Calculated properties

[HSE06] Ag₄TiMg (Cmmm): elastic Debye temperature = 266.0 K
[PBEsol] Zn₄CdS₃Se₂ (R3m): elastic Debye temperature = 284.1 K